At the r2SCAN+rVV10 level, rhombohedral CsLaPo2 (R-3m) shows a theoretical smallest same-k valence-to-conduction gap with SOC of 1.55 eV.

At the r2SCAN+rVV10 level, rhombohedral Sn3PS4Cl3 (R3) shows a theoretical smallest same-k valence-to-conduction gap with SOC of 2.79 eV.

According to r2SCAN+rVV10, monoclinic CsMgSbS3 (P21/m) has a theoretical smallest same-k valence-to-conduction gap with SOC of 2.06 eV.

According to r2SCAN+rVV10, monoclinic Bi8AuAsCl9 (P21/c) has a theoretical smallest same-k valence-to-conduction gap with SOC of 1.28 eV.

According to r2SCAN+rVV10, triclinic Tl4PdP2S8 (P-1) has a theoretical smallest same-k valence-to-conduction gap with SOC of 1.66 eV.

According to r2SCAN+rVV10, Cs2HfCl8 (C2/m) has a theoretical smallest same-k valence-to-conduction gap with SOC of 3.10 eV.

According to r2SCAN, trigonal CsTl(SO4)2 (P-3) has a theoretical smallest same-k valence-to-conduction gap with SOC of 3.25 eV.

According to r2SCAN+rVV10, monoclinic Tl3Pb2SbS6 (C2/m) has a theoretical smallest same-k valence-to-conduction gap with SOC of 0.49 eV.